First-principles data

short-circuited CoSi2(001)/HfO2(001)/CoSi2(001) capacitor with a ferroelectric Pca2_1 film and Co-terminated electrodes, 8 cation planes thick, fluorite-type CoSi2 strained to fit the film, abrupt single-domain model, polarization counted from cubic fluorite / r2SCAN+rVV10 (remark: not checked against measurements; the electrode is strained by up to 5.6%) / out-of-plane polarization at the film center normalized to the bulk value 123 %
Σ29 (423)[11-2] symmetric tilt grain boundary in fcc Ag / PBEsol + Landauer transport (remark: the same calculation in r2SCAN missed its lab check) / area-specific resistance 0.249 fΩ m² / 1 − T̄ (T̄ = mean electron transmission probability) 17.8 % / Landauer–Büttiker conductance per unit area 0.7154 ×10¹⁵ S/m²
the gas-phase dissociative electron attachment e⁻ + SiH2(NCO) → SiH2⁻ + NCO / B2GP-PLYP-D3(BJ)//ωB97X-D3(BJ) (remark: not checked against measurements) / 0 K thermochemical threshold energy 3.15 eV
a-SiO2 surface with OH coverage of 4.1 nm⁻², etch step (*O)2SiF2 + FNO(g) → (*O)SiF3 + *ONO (FNO breaking the Si-O back bond; once the site has reacted with 1 HF), at the Si that starts bonded to F at 1.57, F at 1.58, O at 1.60 and O at 1.61 Å, whose 1.61 Å bond breaks, 1.45 nm² cell / r2SCAN+rVV10 (remark: not checked against measurements; one patch of a glass that a learned potential made; one site of one small amorphous model; the surface is metastable, as it has a lower form) / energy of adsorption before reaction (negative = favourable) -0.52 eV / product energy relative to the separated reactants -0.48 eV / energy change on forming the product from the separated reactants at the most favourable site identified -0.58 eV
CH3CHC(O)CCHC(a) → CH2CHC(O)CCHC(a) + H(a) on the Mo(110) facet / rev-vdW-DF2 / d(C–H) at the transition state for the bond being cleaved 1.52 angstrom / absolute value of the transition-state imaginary frequency, frozen slab 981 cm-1 / total net Bader charge of the adsorbed species in the TS geometry -2.42 e / ZPE correction to the forward barrier -0.18 eV
α-aluminium, Fe_Al / DFT-r2SCAN / local magnetic moment on the solute atom 2.2 μ_B / difference in total spin moment between the defective and perfect supercells, M(defect) − M(perfect) 1.9 μ_B
thermally activated (plasma-free) ALD of TaSi2 on TaSi2(10-12) with Si termination, half-cycles in the order Ta(CH3)3Cl2, SiH2Cl2, doses: 10 Pa for 2 s then 100 Pa for 10 s, with 5 s purges / a mean-field microkinetic model on rev-vdW-DF2 (worse than guessing on published processes) (remark: this model missed its lab check; the model has no sink for the precursor's carbon, so any that stays limits growth; some by-products' volatility is assumed; whether it grows is reversed if a metal atom can join or leave the film with one halogen; saturation is unsure, as dense layers rebuild the surface; self-limited growth) / net Si deposition per ALD cycle at 400 °C 0.75 atoms/nm² / net Ta deposition per ALD cycle at 400 °C 0.38 atoms/nm²
short-circuited NbN(111)/wz-AlN(0001)/NbN(111) heterostructure with each electrode terminated by its N plane, 8 cation planes thick, rock-salt NbN strained to fit the film, abrupt single-domain model / r2SCAN+rVV10 (remark: not checked against measurements) / average out-of-plane polar cation–anion displacement in the bulk 0.59 angstrom